{"compound": "fluorinated monoclinic HfO2(-111), with 18.3 F per nm², after adding 6.1 HF per nm²", "system": "one impact of a neutral 50 eV Ar atom, normal incidence, aimed 0.1 Å from the highest Hf atom, on a line passing 1.11 Å from an F 1.6 Å above the top and 1.72 Å from an F 1.2 Å above the top, slab at 0 K", "method": "r2SCAN molecular dynamics", "remark": "one trajectory, not a mean", "maximum depth d_max of Ar below the topmost host atom (negative above it) [Å]": -1.42, "projectile–F distance of closest approach [Å]": 1.57, "projectile–H distance of closest approach [Å]": 2.07, "projectile–Hf distance of closest approach [Å]": 1.55}
{"compound": "Mo(110) with 0.5 ML O in threefold hollows, (2×1)", "system": "one impact of a neutral 15 eV Ar atom, incident along the normal, on a line that passes 0.97 Å from Mo 0.1 Å below the top and 1.70 Å from Mo at the top, slab at 0 K", "method": "r2SCAN molecular dynamics", "remark": "one trajectory, not a mean", "maximum depth d_max of Ar below the topmost host atom (negative above it) [Å]": -1.12, "projectile–Mo distance of closest approach [Å]": 1.77, "projectile–O distance of closest approach [Å]": 2.53, "peak recoil kinetic energy of any single Mo atom in the slab [eV]": 4.55, "peak recoil kinetic energy of any single O atom in the slab [eV]": 0.21}
{"compound": "bare p(2×2)-reconstructed Si₀.₅Ge₀.₅(100) surface with buckled dimers", "system": "one impact of a neutral 50 eV Ar atom, incident at 55° from the normal, on a line that passes 1.65 Å from Ge at the top and 1.99 Å from Ge 1.5 Å below the top, slab at 0 K", "method": "r2SCAN molecular dynamics", "remark": "one trajectory, not a mean", "maximum depth d_max of Ar below the topmost host atom (negative above it) [Å]": -0.49, "projectile–Ge distance of closest approach [Å]": 1.83, "projectile–Si distance of closest approach [Å]": 1.63, "peak recoil kinetic energy of any single Si atom in the slab [eV]": 6.40, "peak recoil kinetic energy of any single Ge atom in the slab [eV]": 2.20}
{"compound": "clean β-Si₃N₄ (0001) surface after reconstruction", "system": "one impact of a neutral 15 eV Ar atom, at normal incidence, lateral offsets 1.78 Å from N (0.8 Å down from the top) and 0.46 Å from Si (1.9 Å down from the top), surface at 0 K", "method": "r2SCAN molecular dynamics", "remark": "one trajectory, not a mean", "maximum depth d_max of Ar below the topmost host atom (negative above it) [Å]": 0.53, "projectile–N distance of closest approach [Å]": 2.09, "projectile–Si distance of closest approach [Å]": 1.74, "peak recoil kinetic energy of any single Si atom in the slab [eV]": 1.73, "peak recoil kinetic energy of any single N atom in the slab [eV]": 1.08}
{"compound": "rearranged amorphous Al₂O₃ with F", "system": "one impact of a neutral 35 eV Ar atom, at normal incidence onto a 0 K slab, aimed 0.1 Å from the highest Al, flight line 0.84 Å from F (height 1.3 Å above the top) and 0.10 Å from Al (at the top)", "method": "r2SCAN molecular dynamics", "remark": "one trajectory, not a mean; a learned potential made the glass", "maximum depth d_max of Ar below the topmost host atom (negative above it) [Å]": -1.07, "projectile–Al distance of closest approach [Å]": 1.67, "projectile–F distance of closest approach [Å]": 1.56, "projectile–O distance of closest approach [Å]": 1.97, "peak recoil kinetic energy of any single Al atom in the slab [eV]": 6.05, "peak recoil kinetic energy of any single O atom in the slab [eV]": 2.73}